Calculated properties

HfCo$_{2}$CaO$_{6}$ (space group #155) was studied in PBEsol, where its volume per atom equals 10 Å3/atom.
Ge5Si7 (space group P3m1) (-2% uniaxial strain along [1-100]) was studied in PBEsol, where its strain-induced change in total energy equals 3.654 meV atom⁻¹ and its uniaxial stress σ (positive in tension) equals -2.792 GPa.
Within PBEsol, ZnCoO$_{2}$ (space group #8) (-3% isotropic strain within the (001) plane) is found to have a magnetization M of 0.8 μB/atom.
Within GLLB-SC, PbSi4C5 (space group I-4) is found to have a hole effective mass (harmonic mean over directions) of 0.535 m_0.
Al$_{2}$GaIn$_{4}$As$_{7}$ (space group #160) was studied in MACE-MPA-0 (machine-learned potential), where its elastic stiffness constant C$_{44}$ equals 20.26 GPa.
When TiO2 (phase not stated) is measured, the formation enthalpy is -939.7 kJ/mol (298.15 K). Within SevenNet-0 (machine-learned potential), TiO$_{2}$ (space group #152) is found to have a formation enthalpy of -3.0 eV/atom.
Within SevenNet-0 (machine-learned potential), CuAl$_{5}$Ir (space group #187) (remark: without LO-TO splitting) is found to have a highest optical phonon frequency at Γ of 516 1/cm.
Within BLYP, FeCdSr$_{2}$O$_{4}$ (space group #139) ((100) biaxial strain, ε$_{∥}$ = -2.4%, ε$_{⊥}$ = 0) is found to have a density of electronic states g(E) within roughly 0.2 eV on either side of the Fermi level of 0.516 states/eV per atom, a spin polarization near the Fermi level of -73.18 % and a maximum atom-resolved spin moment of 2.398 μB.